Computed values

r²SCAN run on Li2SrPbO4 (I-42m), (001) surface finished: surface energy σ = 0.78 J/m^2
PBEsol run on Ta3Ge (P42/n), (120) surface finished: surface energy σ = 2.54 J/m^2
r²SCAN run on tetragonal TiHfN (P4/nmm) finished: ΔEf = -1.34 eV atom⁻¹
r2SCAN+rVV10 run on monoclinic Sn7CrZn8Ag16Te8S24(001) surface (Cm) finished: surface energy σ = 0.58 J/m^2
r²SCAN run on triclinic ReY8Si7O28 (P1) finished: D_calc = 4.44 g/cm³, energy above the convex hull of competing phases = 66 meV per atom, E_coh = 6.81 eV atom⁻¹
r²SCAN run on BaNi2Al5 (Immm), (010) surface, no spin finished: workfunction = 3.46 eV
r²SCAN run on hexagonal Ta2Hf3Ge3 (P63/mcm) finished: G = 69 GPa, elastic modulus (E) = 182 GPa
r²SCAN run on FePt3Be2 (P4/mmm) finished: D_calc = 14.96 g/cm³, energy above the convex hull of competing phases = -5 meV per atom, E_coh = 5.53 eV atom⁻¹, DOS at EF = 0.26 per eV per atom
r2SCAN+U run on CoO2 (Pnnm) finished: magnetic moment = 0.33 μB/atom
r2SCAN+rVV10 run on La2PbHO (I-4m2) finished: G = 33 GPa, elastic modulus (E) = 86 GPa
HSE06+D3 run on tetragonal SnMgCu2Te4 (I-42m) finished: calculated minimum direct band gap = 1.09 eV, calculated Eg (with SOC) = 0.85 eV, D_calc = 5.67 g/cm³, energy above the convex hull of competing phases = 43 meV per atom
r2SCAN+rVV10 run on cubic Ni5Se8(100) surface (F-43m), no spin finished: workfunction = 5.28 eV
r²SCAN run on Ti2WIn (Fm-3m), (331) surface finished: workfunction = 4.31 eV
r2SCAN+rVV10 run on hexagonal NiZr2As2 (P63/mmc) finished: D_calc = 7.48 g/cm³, energy above the convex hull of competing phases = -31 meV per atom, E_coh = 5.76 eV atom⁻¹, DOS at EF = 0.16 per eV per atom
rev-vdW-DF2 run on trigonal In2Mg2S5 (P-3m1) finished: D_calc = 3.60 g/cm³, energy above the convex hull of competing phases = 27 meV per atom
r2SCAN+U run on Sr16Co7SnTe8O48 (P-1) (remark: the magnetic order is undecided) finished: max. atomic moment = 2.62 μB, Js = 0.03 T, energy advantage of parallel spin alignment over the best alternative arrangement = -12 meV per magnetic atom
r²SCAN run on monoclinic WTi2 (C2/m) finished: volume = 16.6 Å3/atom
r²SCAN run on orthorhombic Y5Si6(111) surface (Cmmm) finished: workfunction = 3.65 eV
r²SCAN run on tetragonal CuPt8 (I4/mmm) finished: magnetic moment = 0.00 μB/atom
r²SCAN run on tetragonal Al2Ga2Pr(112) surface (I4/mmm) finished: surface energy σ = 0.76 J/m^2
r²SCAN run on tetragonal Ag2ZrSi2 (I4/mmm) finished: ΔEf = -0.17 eV atom⁻¹
r²SCAN run on hexagonal AlFe2Y (P63/mmc) finished: volume = 16.6 Å3/atom
r²SCAN run on pyrochlore V2Lu2O7 finished: D_calc = 7.72 g/cm³, energy above the convex hull of competing phases = 45 meV per atom, E_coh = 6.66 eV atom⁻¹, DOS at EF = 0.05 per eV per atom
r²SCAN run on Ca4CoO6 (R-3c) finished: Wulff shape elongation = 1.395, ECS flatness = 1, percentage of total facet area from the dominant form in the equilibrium morphology = 42 %, mean specific surface energy of the Wulff polyhedron = 1.19 J/m^2, E_form (5 nm NP) = -2.559 eV atom⁻¹, sphericity Ψ of the equilibrium particle shape = 0.94